Simulation summary

lanthanum-doped, cation-deficient ZnO, hexagonal BN-like polymorph with planarity enforced, 12.5% dopant and 6.25% compensating vacancies on cation sites, stress-free, one quasi-random Zn39La6O48 cell
functional: r2SCAN+rVV10
average Bader charge of Zn: 1.29 e
average Bader charge of La: 2.08 e
average Bader charge of O: -1.31 e

planar-constrained hexagonal h-ZnO with 8.33% of the cations replaced by Be, clamped to the wurtzite phase's (0001) plane at 0% biaxial strain, one quasi-random Zn44Be4O48 cell
functional: r2SCAN+rVV10
average Bader charge of Zn: 1.30 e
average Bader charge of Be: 1.75 e
average Bader charge of O: -1.34 e